r²SCAN+rVV10 predicts that TlErS$_2$ (0001) (R$\bar{3}$m) on AlInP$_2$ (100) (P$\bar{4}$m2) [zincblende (110)] has a work per unit area to separate the interface into two free surfaces of 0.366 J/m², a shortest nearest-neighbour distance across the interface of 2.77 angstrom and a potential step due to the interface dipole of -1.09 eV. r²SCAN+rVV10 predicts that AlB$_2$ (10$\bar{1}$2) (P6/mmm) on YVO$_4$ (100) (I4$_1$/amd) (remark: this method failed a lab check: work of separation) has a work per unit area to separate the interface into two free surfaces of 1.22 J/m². r²SCAN+rVV10 gives CoSi$_2$ (110) (Fm$\bar{3}$m) on SrTiO$_3$ (100) (Pm$\bar{3}$m), fit 2 (remark: this method failed a lab check: work of separation) a work per unit area to separate the interface into two free surfaces of 1.28 J/m². r²SCAN+rVV10 gives V$_3$B$_4$ (001) (Immm) on NiSi (111) (Pnma) a work per unit area to separate the interface into two free surfaces of 4.54 J/m², a shortest nearest-neighbour distance across the interface of 2.08 angstrom and a CPD of -0.257 eV.